First-principles data

Crystal, Case, Theory, Remark, Result
bare Ni(111), "ordered monolayer of the carboxylic acid C12H24O3 (R-COOH → RCOO* + ½ H2, R = 11-hydroxyundecyl), 5.5 molecules per nm², 2 per cell", BEEF-vdW on rev-vdW-DF2 geometries, not checked against measurements, monolayer formation energy per molecule from the uncoated substrate and the vapor (negative values favorable) -1.18 eV; substrate work function before coating 5.28 eV
c-indium sesquioxide, "Mg_In-Hf_In associate, ground-state structure at each charge state q", HSE06, the supercell may bias an open shell's anisotropy; not checked against measurements, "minimum principal component of the elastic dipole tensor, charge state +1, Fermi level at the valence band maximum (positive for expansion) -6.5 eV; intermediate principal value of the elastic dipole tensor (positive = expansive) for charge state +1, Fermi level at the VBM -5.3 eV; highest principal component of the elastic dipole tensor, P_max (charge state +1, Fermi level at the valence band maximum, positive for expansion of the host) -2.5 eV"
low-density a-InGaZnO4 model with ρ = 4.75 g·cm⁻³, "O atom (neighbours Zn at 1.84 Å (which has 3 O), Zn at 1.85 Å (4 O), Zn at 1.96 Å (4 O)), no defects, quench #6, broadening = 1 eV, energy calibrated to expt. ZnO peak", r2SCAN with half a core hole, not checked against measurements; a learned potential made the glass, cross section at the 1st of 2 maxima in the O K-edge NEXAFS spectrum 0.98 Mb; cross section at the 2nd of 2 maxima in the O K-edge NEXAFS 0.81 Mb
magnesia, "N_O-Ga_Mg associate, charge +1, spin 1/2, about C2v symmetry, nucleus: O with 6 Mg at 2.08 to 2.12 Å, 3.01 Å from the atom with the most spin, mean of 2 alike", r2SCAN on HSE06 geometries, in a test radical the isotropic part was over 25% off the all-electron value, isotropic ¹⁷O hyperfine constant A_iso 1.74 MHz; ¹⁷O anisotropic HFCC A_aniso (A∥ = A_iso + 2A_aniso) -0.07 MHz
a-GaZnO (Ga:Zn = 1:1), "O atom (neighbours Ga at 1.85 Å (which has 3 O), Ga at 1.87 Å (4 O), Zn at 1.94 Å (4 O); 2.4 Å from the defect) at an O vacancy with one H 3.2 Å away (charge 0; as H on metal; the missing O was bonded to 2 Ga and 1 Zn; the metals nearest to the vacant site are Ga at 1.6 Å, Zn at 1.7 Å, Zn at 2.6 Å, Ga at 3.1 Å and Ga at 3.2 Å)", r2SCAN, a learned potential made the glass; this form is never the stable one in HSE06, local s spin magnetization inside the PAW sphere 0.002 electrons; p contribution to the atom's net spin in its projector augmented-wave (PAW) sphere 0.038 electrons
a-InZnO (In:Zn = 1:2), "Zn atom (with a share of the trapped electrons; neighbours O at 1.93 and 1.97 Å; nearest metal Zn at 2.47 Å; 1.83 Å from the defect) at an O vacancy (charge 0; the missing O was bonded to 5 Zn; nearest metals Zn at 1.7 Å, Zn at 1.8 Å, Zn at 2.0 Å, Zn at 2.1 Å and Zn at 2.5 Å)", r2SCAN, such values missed their lab check; a learned potential made the glass; it may ionize in a larger cell, zinc-67 quadrupolar coupling C_Q 41.0 MHz; quadrupole asymmetry parameter η 0.49
Mo(110) (clean surface), "C atom (bonded to H, O and 2 C; one of 4 alike) of intact adsorbed Ti(OiPr)4, coverage 0.65 × 10¹⁴ cm⁻²", PBEsol ΔSCF on r2SCAN+rVV10 geometries, "its lab check passed, but had no case like this", BE(C 1s) relative to the Fermi edge with single-line experimental calibration 286.66 eV
W diffusion along the Mo(110)/Ta-terminated WC-type TaN(0001) coincidence interface, "15:14 lattice match, 0.4° rotation, strains of 1.4% and -0.7% in TaN", r2SCAN, this method missed its lab check; an idealized interface, energy difference between substitutional W and the most stable state of W there 0.00 eV; energy of the W–vacancy pair on the Mo lattice sites above the W ground-state configuration there 2.89 eV